According to r2SCAN, zinc oxide [P63mc, No. 186] (B4 structure, tensile axis ∥ [10-11], uniaxial stress state) has a separation of the zinc–oxygen neighbours most extended by the load at 12.5% applied tensile strain of 2.034 Å, a separation of the zinc–oxygen neighbours most extended by the load at 15% applied tensile strain of 2.062 Å, a separation of the zinc–oxygen neighbours most extended by the load at 17.5% applied tensile strain of 2.094 Å, a separation of the zinc–oxygen neighbours most extended by the load at 18.8% applied tensile strain of 2.112 Å, a separation of the zinc–oxygen neighbours most extended by the load at 20% applied tensile strain of 2.131 Å and a separation of the zinc–oxygen neighbours most extended by the load at 20.6% applied tensile strain of 2.139 Å.